Calculated properties

titanium cadmium boride Ti<sub>2</sub>Cd<sub>7</sub>B<sub>2</sub> [P-6m2] | r2SCAN | calculated energy gap 0.00 eV
CsPaF6 [P63/mmc] | HSE06 | calculated energy gap 6.89 eV
PtS2Br6 [P-1] | HSE06 | calculated energy gap 2.27 eV
La2PdSi3 [Fmmm] | r2SCAN | calculated energy gap 0.00 eV
rubidium gadolinium fluoride RbGd<sub>2</sub>F<sub>7</sub> [Cmcm] | PBE | calculated energy gap 4.43 eV
rubidium iron telluride RbFeTe<sub>2</sub> [I-4m2] | HSE06 | calculated energy gap 0.91 eV
ScHCl<sub>2</sub> [P6<sub>3</sub>/mmc] | HSE06 | calculated energy gap 4.17 eV
intermetallic Zr<sub>2</sub>CuAl<sub>3</sub> [P6<sub>3</sub>/mmc], spin-restricted | r2SCAN | calculated energy gap 0.00 eV
hafnium gallium telluride Hf<sub>5</sub>GaTe<sub>2</sub> [I4/mcm] | PBE | calculated energy gap 0.00 eV
Cu<sub>2</sub>GeSe<sub>3</sub> [C2] | r2SCAN | calculated energy gap 0.00 eV; vs measured: Cu2GeSe3 (Imm2): band gap 0.8 eV (thermal gap)
SrBi3 [Pm-3m] | r2SCAN+rVV10 | calculated energy gap 0.00 eV; vs measured: band gap 0 eV (L1_2, a metal, no gap)
rubidium thallium nickel sulfide RbTlNi<sub>3</sub>S<sub>4</sub> [Cmmm] | r2SCAN+rVV10 | calculated energy gap 0.33 eV